CuAl2 in I4/mcm, free-standing 0.57 nm thick (110) film, 5 atomic layers, both faces Al-terminated and cut 1.35 Å above the next Al layer, with 4.9 Cl atoms/nm² adsorbed in an ordered layer on the top face, 300 K, current along [1-1-1] by r2SCAN (remark: not checked against measurements) => ballistic conductance per unit width for a Fermi level shift of -0.2 eV 4.75 G₀/nm, ballistic conductance per unit width for a Fermi level shift of -0.1 eV 5.38 G₀/nm, ballistic conductance per unit width for a Fermi level shift of +0.1 eV 5.16 G₀/nm, ballistic conductance per unit width for a Fermi level shift of +0.2 eV 3.95 G₀/nm